{"formula": "Pt₃Cd₃SnSb", "sg": "No. 6", "case": "+2% biaxial strain in the (100) plane", "xc": "PBE", "remark": "doubtful", "N(E) within ~0.2 eV of E_F [states/eV per atom]": 0.310}
{"formula": "platinum ditelluride (PtTe₂)", "sg": "No. 164", "xc": "LDA", "N(E) within ~0.2 eV of E_F [states/eV per atom]": 0.414, "average electron speed at the Fermi level [10⁵ m/s]": 5.952}